First-principles data

When rhombohedral Y₂SnN (space group R-3m, rhombohedral) is calculated with PBEsol (remark: without LO-TO splitting), the highest optical phonon frequency at Γ is 407 cm⁻¹.